Simulation summary

We ran r2SCAN on a near-interface Si dangling-bond defect backed by one N and two C at nitrided SiO2 on 4H-SiC(11-20) (0.6 Å into the 4H-SiC from interface 2, total charge -1, reaction: Si-H + H in a bond of the channel → bare Si + H2) (remark: one path at one site in one model; the bonds that change differ from those named; only H's modes are counted, with one too many at the saddle; the same calculation in HSE06 missed its lab check) and found that its vibrational zero-point term in the forward activation barrier for ¹H is -0.065 eV, its ZPE correction to the forward barrier (D) is -0.046 eV, its ZPE correction to the reverse activation energy (H) is -0.017 eV, its ZPE correction to the reverse activation energy (D) is -0.012 eV, its zero-point vibrational energy (ZPVE) correction to the energy of reaction, with H is -0.048 eV and its ZPE(final state) − ZPE(initial state), D isotope is -0.034 eV.
We ran r2SCAN on a Si dangling bond (three O back bonds) near the SiO2/Si(001) interface (model 2) (2.6 Å into the amorphous SiO2 from interface 1, total charge 0, reaction: Si• + NH3 → Si-NH2 + H) (remark: one path at one site in one model; the released atom ends up bonded, not free; an end point may not be fully relaxed; a higher saddle may be missing; more than one step, with one saddle converged; the path dips below its end; only H's modes are counted, with one too many at the saddle; not checked against measurements) and found that its vibrational zero-point term in the forward activation barrier for ¹H is 0.008 eV, its ZPE correction to the forward barrier (D) is 0.006 eV, its ZPE correction to the reverse activation energy (H) is 0.253 eV, its ZPE correction to the reverse activation energy (D) is 0.179 eV, its zero-point vibrational energy (ZPVE) correction to the energy of reaction, with H is -0.245 eV and its ZPE(final state) − ZPE(initial state), D isotope is -0.173 eV.
When an O vacancy near the interface of Al2O3 on GaN(0001) (0.8 Å into the amorphous Al2O3 from interface 1, the Ga face, (0001), of GaN against Al2O3, total charge 0, reaction: the O vacancy + H2 → 2 H on its cations) is calculated with r2SCAN (remark: one path at one site in one model; only H's modes are counted; not checked against measurements), the vibrational zero-point term in the forward activation barrier for ¹H is -0.099 eV, the ZPE correction to the forward barrier (D) is -0.070 eV, the ZPE correction to the reverse activation energy (H) is -0.098 eV, the ZPE correction to the reverse activation energy (D) is -0.069 eV, the zero-point vibrational energy (ZPVE) correction to the energy of reaction, with H is 0.000 eV and the ZPE(final state) − ZPE(initial state), D isotope is 0.000 eV.
When an O vacancy near the interface of monoclinic HfO2(001) on amorphous SiO2 (6.0 Å into the amorphous SiO2 from interface 1, total charge 0, reaction: Si-Si + H2 → Si-H + H-Si) is calculated with r2SCAN (remark: one path at one site in one model; an end point may not be fully relaxed; the path dips below its start; the reactants have a lower arrangement; only H's modes are counted; not checked against measurements), the vibrational zero-point term in the forward activation barrier for ¹H is 0.039 eV, the ZPE correction to the forward barrier (D) is 0.028 eV, the ZPE correction to the reverse activation energy (H) is -0.103 eV, the ZPE correction to the reverse activation energy (D) is -0.073 eV, the zero-point vibrational energy (ZPVE) correction to the energy of reaction, with H is 0.142 eV and the ZPE(final state) − ZPE(initial state), D isotope is 0.101 eV.
When a Si dangling bond (backed by two Ge and one Si) near the interface of HfO2/SiO2 on Si0.75Ge0.25(001) strained to Si (0.6 Å into the Si0.75Ge0.25 from interface 4, the lower (001) face of Si0.75Ge0.25 against SiO2, total charge 0, reaction: Si-H → bare Si + H on a nearby anion) is calculated with r2SCAN (remark: one path at one site in one model; the products have a lower arrangement; only H's modes are counted; the same calculation in HSE06 missed its lab check), the vibrational zero-point term in the forward activation barrier for ¹H is 0.064 eV, the ZPE correction to the forward barrier (D) is 0.045 eV, the ZPE correction to the reverse activation energy (H) is -0.027 eV, the ZPE correction to the reverse activation energy (D) is -0.019 eV, the zero-point vibrational energy (ZPVE) correction to the energy of reaction, with H is 0.091 eV and the ZPE(final state) − ZPE(initial state), D isotope is 0.064 eV.
We ran r2SCAN on an N vacancy near the interface of Si2N2O on Si(001) (4.3 Å into the amorphous Si2N2O from interface 1, total charge +2, reaction: H in the N vacancy → the vacancy + H on a nearby anion) (remark: one path at one site in one model; only H's modes are counted; not checked against measurements) and found that its vibrational zero-point term in the forward activation barrier for ¹H is -0.095 eV, its ZPE correction to the forward barrier (D) is -0.067 eV, its ZPE correction to the reverse activation energy (H) is -0.158 eV, its ZPE correction to the reverse activation energy (D) is -0.112 eV, its zero-point vibrational energy (ZPVE) correction to the energy of reaction, with H is 0.063 eV and its ZPE(final state) − ZPE(initial state), D isotope is 0.045 eV.
When regular Zn-O bonding site near the all-amorphous interface of HfO2 on InGa3Zn2O8 (0.3 Å into the amorphous HfO2 from interface 1, total charge 0, reaction: Zn-O + H2O → Zn-OH + H-O) is calculated with r2SCAN (remark: one path at one site in one model; only H's modes are counted, with one too many at the saddle; not checked against measurements), the vibrational zero-point term in the forward activation barrier for ¹H is -0.005 eV, the ZPE correction to the forward barrier (D) is -0.003 eV, the ZPE correction to the reverse activation energy (H) is 0.002 eV, the ZPE correction to the reverse activation energy (D) is 0.002 eV, the zero-point vibrational energy (ZPVE) correction to the energy of reaction, with H is -0.007 eV and the ZPE(final state) − ZPE(initial state), D isotope is -0.005 eV.
We ran r2SCAN on an O vacancy near the interface of a SiO2 layer on the polar faces of GaN (0.7 Å into the amorphous SiO2 from interface 1, the Ga face, (0001), of GaN against SiO2, total charge +1, reaction: H in the O vacancy → the vacancy + H on a nearby anion) (remark: one path at one site in one model; only H's modes are counted; not checked against measurements) and found that its vibrational zero-point term in the forward activation barrier for ¹H is -0.059 eV, its ZPE correction to the forward barrier (D) is -0.041 eV, its ZPE correction to the reverse activation energy (H) is -0.136 eV, its ZPE correction to the reverse activation energy (D) is -0.096 eV, its zero-point vibrational energy (ZPVE) correction to the energy of reaction, with H is 0.078 eV and its ZPE(final state) − ZPE(initial state), D isotope is 0.055 eV.
We ran r2SCAN on a Si dangling bond (backed by two Si and one Ge, a model of the Pb1 centre) near the interface of SiO2/Si0.5Ge0.5(001) strained to Si (1.0 Å into the Si0.5Ge0.5 from interface 1, total charge +1, reaction: Si-H → bare Si + H in a nearby bond) (remark: one path at one site in one model; only H's modes are counted; the same calculation in HSE06 missed its lab check) and found that its vibrational zero-point term in the forward activation barrier for ¹H is -0.068 eV, its ZPE correction to the forward barrier (D) is -0.048 eV, its ZPE correction to the reverse activation energy (H) is -0.062 eV, its ZPE correction to the reverse activation energy (D) is -0.044 eV, its zero-point vibrational energy (ZPVE) correction to the energy of reaction, with H is -0.006 eV and its ZPE(final state) − ZPE(initial state), D isotope is -0.004 eV.
We ran r2SCAN on a Si dangling bond back-bonded to three O atoms near the interface of SiO2 on Si0.75Ge0.25(001) strained to Si (3.6 Å into the amorphous SiO2 from interface 2, total charge 0, reaction: Si-H → bare Si + H on a nearby anion) (remark: one path at one site in one model; only H's modes are counted; the same calculation in HSE06 missed its lab check) and found that its vibrational zero-point term in the forward activation barrier for ¹H is -0.080 eV, its ZPE correction to the forward barrier (D) is -0.057 eV, its ZPE correction to the reverse activation energy (H) is -0.144 eV, its ZPE correction to the reverse activation energy (D) is -0.102 eV, its zero-point vibrational energy (ZPVE) correction to the energy of reaction, with H is 0.064 eV and its ZPE(final state) − ZPE(initial state), D isotope is 0.045 eV.
When a near-interface N dangling bond with three Ga back bonds for Si3N4 on polar-oriented GaN (0.8 Å into the GaN from interface 2, the N face, (000-1), of GaN against Si3N4, total charge 0, reaction: N-H + H′2 → N-H′ + HH′) is calculated with r2SCAN (remark: one path at one site in one model; more than one step, with one saddle converged; only H's modes are counted; not checked against measurements), the vibrational zero-point term in the forward activation barrier for ¹H is -0.158 eV, the ZPE correction to the forward barrier (D) is -0.112 eV, the ZPE correction to the reverse activation energy (H) is -0.158 eV, the ZPE correction to the reverse activation energy (D) is -0.112 eV, the zero-point vibrational energy (ZPVE) correction to the energy of reaction, with H is 0.000 eV and the ZPE(final state) − ZPE(initial state), D isotope is 0.000 eV.
When regular O atom near the a-Al2O3/a-InGaZn4O7 interface (1.0 Å into the amorphous InGaZn4O7 from interface 1, total charge +1, reaction: among the atoms of O-H, a step that breaks Zn-O and O-H and forms In-O and O-H) is calculated with r2SCAN (remark: one path at one site in one model; a more direct path may be much lower; only H's modes are counted; not checked against measurements), the vibrational zero-point term in the forward activation barrier for ¹H is -0.149 eV, the ZPE correction to the forward barrier (D) is -0.105 eV, the ZPE correction to the reverse activation energy (H) is -0.128 eV, the ZPE correction to the reverse activation energy (D) is -0.091 eV, the zero-point vibrational energy (ZPVE) correction to the energy of reaction, with H is -0.021 eV and the ZPE(final state) − ZPE(initial state), D isotope is -0.015 eV.
When a threefold-coordinated Ga atom with one dangling bond and three N neighbours, near the interface between Si3N4 and the polar faces of Al0.25Ga0.75N (0.6 Å into the Al0.25Ga0.75N from interface 1, the metal face, (0001), of Al0.25Ga0.75N against Si3N4, total charge 0, reaction: Ga• + H2 → Ga-H + H) is calculated with r2SCAN (remark: one path at one site in one model; the released atom ends up bonded, not free; an end point may not be fully relaxed; more than one step, with one saddle converged; the path dips below its start; only H's modes are counted; not checked against measurements), the vibrational zero-point term in the forward activation barrier for ¹H is -0.172 eV, the ZPE correction to the forward barrier (D) is -0.121 eV, the ZPE correction to the reverse activation energy (H) is -0.085 eV, the ZPE correction to the reverse activation energy (D) is -0.060 eV, the zero-point vibrational energy (ZPVE) correction to the energy of reaction, with H is -0.086 eV and the ZPE(final state) − ZPE(initial state), D isotope is -0.061 eV.
We ran r2SCAN on near-interface Si dangling bond (back bonds: 2 Si, 1 O) in a HfO2/SiO2/Si(001) stack (0.6 Å into the Si from interface 1, the upper (001) face of Si against SiO2, total charge -1, reaction: Si-H + H in a bond of the channel → bare Si + H2) (remark: one path at one site in one model; the bonds that change differ from those named; an end point may not be fully relaxed; more than one step, with one saddle converged; only H's modes are counted, with one too many at the saddle; the same calculation in HSE06 missed its lab check) and found that its vibrational zero-point term in the forward activation barrier for ¹H is -0.027 eV, its ZPE correction to the forward barrier (D) is -0.019 eV, its ZPE correction to the reverse activation energy (H) is -0.006 eV, its ZPE correction to the reverse activation energy (D) is -0.004 eV, its zero-point vibrational energy (ZPVE) correction to the energy of reaction, with H is -0.022 eV and its ZPE(final state) − ZPE(initial state), D isotope is -0.015 eV.
When an S vacancy near the h-BN/monolayer MoS2 interface (1.5 Å into the monolayer MoS2 from interface 1, total charge 0, reaction: the S vacancy + H2 → 2 H on its cations) is calculated with r2SCAN+rVV10 (remark: one path at one site in one model; may include a change elsewhere in the stack; a lower spin state wasn't relaxed; only H's modes are counted; not checked against measurements), the vibrational zero-point term in the forward activation barrier for ¹H is 0.008 eV, the ZPE correction to the forward barrier (D) is 0.006 eV, the ZPE correction to the reverse activation energy (H) is -0.021 eV, the ZPE correction to the reverse activation energy (D) is -0.015 eV, the zero-point vibrational energy (ZPVE) correction to the energy of reaction, with H is 0.029 eV and the ZPE(final state) − ZPE(initial state), D isotope is 0.021 eV.
When ordinary Si–Si bond in the vicinity of the Si(001)/Si4O5N2 interface (1.0 Å into the Si from interface 1, total charge 0, reaction: Si-Si + H2 → Si-H + H-Si) is calculated with r2SCAN (remark: one path at one site in one model; only H's modes are counted; not checked against measurements), the vibrational zero-point term in the forward activation barrier for ¹H is 0.010 eV, the ZPE correction to the forward barrier (D) is 0.007 eV, the ZPE correction to the reverse activation energy (H) is -0.096 eV, the ZPE correction to the reverse activation energy (D) is -0.068 eV, the zero-point vibrational energy (ZPVE) correction to the energy of reaction, with H is 0.106 eV and the ZPE(final state) − ZPE(initial state), D isotope is 0.075 eV.
When an O vacancy near the interface of amorphous HfO2 on amorphous In3GaZn2O8 (0.5 Å into the amorphous In3GaZn2O8 from interface 1, total charge +2, reaction: H in the O vacancy + H on a nearby anion → the vacancy + H2) is calculated with r2SCAN (remark: one path at one site in one model; the reactants have a lower arrangement; only H's modes are counted, with one too many at the saddle; not checked against measurements), the vibrational zero-point term in the forward activation barrier for ¹H is -0.115 eV, the ZPE correction to the forward barrier (D) is -0.081 eV, the ZPE correction to the reverse activation energy (H) is -0.021 eV, the ZPE correction to the reverse activation energy (D) is -0.015 eV, the zero-point vibrational energy (ZPVE) correction to the energy of reaction, with H is -0.094 eV and the ZPE(final state) − ZPE(initial state), D isotope is -0.067 eV.
We ran r2SCAN on oxygen vacancy near the a-HfO2/a-InGaZn4O7 interface (0.1 Å into the amorphous InGaZn4O7 from interface 2, total charge 0, reaction: the O vacancy + H2 → 2 H on its cations) (remark: one path at one site in one model; more than one step, with one saddle converged; only H's modes are counted; not checked against measurements) and found that its vibrational zero-point term in the forward activation barrier for ¹H is -0.178 eV, its ZPE correction to the forward barrier (D) is -0.126 eV, its ZPE correction to the reverse activation energy (H) is -0.123 eV, its ZPE correction to the reverse activation energy (D) is -0.087 eV, its zero-point vibrational energy (ZPVE) correction to the energy of reaction, with H is -0.054 eV and its ZPE(final state) − ZPE(initial state), D isotope is -0.038 eV.
We ran r2SCAN on model 2 of the a-SiO2/a-InGaZnO4 interface with a nearby oxygen vacancy (5.4 Å into the amorphous SiO2 from interface 1, total charge 0, reaction: Si-Si + H2S → Si-SH + H-Si) (remark: one path at one site in one model; an end point may not be fully relaxed; more than one step, with one saddle converged; the path dips below its start; only H's modes are counted; not checked against measurements) and found that its vibrational zero-point term in the forward activation barrier for ¹H is -0.068 eV, its ZPE correction to the forward barrier (D) is -0.048 eV, its ZPE correction to the reverse activation energy (H) is -0.096 eV, its ZPE correction to the reverse activation energy (D) is -0.068 eV, its zero-point vibrational energy (ZPVE) correction to the energy of reaction, with H is 0.028 eV and its ZPE(final state) − ZPE(initial state), D isotope is 0.020 eV.
When an O vacancy in the near-interface region of amorphous Al2O3 on (001)-oriented bixbyite In2O3 (7.2 Å into the bixbyite In2O3 from interface 2, total charge 0, reaction: the O vacancy + H2 → 2 H on its cations) is calculated with r2SCAN (remark: one path at one site in one model; an end point may not be fully relaxed; only H's modes are counted; not checked against measurements), the vibrational zero-point term in the forward activation barrier for ¹H is -0.157 eV, the ZPE correction to the forward barrier (D) is -0.111 eV, the ZPE correction to the reverse activation energy (H) is -0.089 eV, the ZPE correction to the reverse activation energy (D) is -0.063 eV, the zero-point vibrational energy (ZPVE) correction to the energy of reaction, with H is -0.067 eV and the ZPE(final state) − ZPE(initial state), D isotope is -0.048 eV.
We ran r2SCAN on near-interface Si dangling bond (back bonds: 2 Si, 1 O) in HfO2 on Si(001) (0.4 Å into the Si from interface 1, the upper (001) face of Si against HfO2, total charge +1, reaction: Si-H + H on an anion → bare Si + H2) (remark: one path at one site in one model; the end was held apart, and is no minimum; a doubtful saddle; no saddle lies above both ends; more than one step, with one saddle converged; only H's modes are counted; the same calculation in HSE06 missed its lab check) and found that its vibrational zero-point term in the forward activation barrier for ¹H is -0.167 eV, its ZPE correction to the forward barrier (D) is -0.118 eV, its ZPE correction to the reverse activation energy (H) is 0.000 eV, its ZPE correction to the reverse activation energy (D) is 0.000 eV, its zero-point vibrational energy (ZPVE) correction to the energy of reaction, with H is -0.167 eV and its ZPE(final state) − ZPE(initial state), D isotope is -0.118 eV.
We ran r2SCAN on a Si dangling bond (backed by two O and one Ge) near the interface of SiO2 on Ge(001) (1.1 Å into the amorphous SiO2 from interface 2, total charge 0, reaction: Si• + HF → Si-F + H) (remark: one path at one site in one model; the released atom ends up bonded, not free; only H's modes are counted, with one too many at the saddle; not checked against measurements) and found that its vibrational zero-point term in the forward activation barrier for ¹H is -0.063 eV, its ZPE correction to the forward barrier (D) is -0.044 eV, its ZPE correction to the reverse activation energy (H) is -0.073 eV, its ZPE correction to the reverse activation energy (D) is -0.052 eV, its zero-point vibrational energy (ZPVE) correction to the energy of reaction, with H is 0.011 eV and its ZPE(final state) − ZPE(initial state), D isotope is 0.008 eV.
When oxygen vacancy near the a-Al2O3/a-InGa3Zn2O8 interface (1.9 Å into the amorphous Al2O3 from interface 2, total charge +2, reaction: H in the O vacancy + H on a nearby anion → the vacancy + H2) is calculated with r2SCAN (remark: one path at one site in one model; only H's modes are counted; not checked against measurements), the vibrational zero-point term in the forward activation barrier for ¹H is -0.082 eV, the ZPE correction to the forward barrier (D) is -0.058 eV, the ZPE correction to the reverse activation energy (H) is 0.044 eV, the ZPE correction to the reverse activation energy (D) is 0.031 eV, the zero-point vibrational energy (ZPVE) correction to the energy of reaction, with H is -0.127 eV and the ZPE(final state) − ZPE(initial state), D isotope is -0.090 eV.
We ran r2SCAN on a near-interface Ge dangling bond backed by three Ge, GeO2 on Ge(001) (1.5 Å into the Ge from interface 2, total charge 0, reaction: Ge-H → bare Ge + H in a nearby bond) (remark: one path at one site in one model; may include a change elsewhere in the stack; more than one step, with one saddle converged; the products have a lower arrangement; only H's modes are counted, with one too many at the saddle; not checked against measurements) and found that its vibrational zero-point term in the forward activation barrier for ¹H is -0.033 eV, its ZPE correction to the forward barrier (D) is -0.024 eV, its ZPE correction to the reverse activation energy (H) is 0.010 eV, its ZPE correction to the reverse activation energy (D) is 0.007 eV, its zero-point vibrational energy (ZPVE) correction to the energy of reaction, with H is -0.043 eV and its ZPE(final state) − ZPE(initial state), D isotope is -0.030 eV.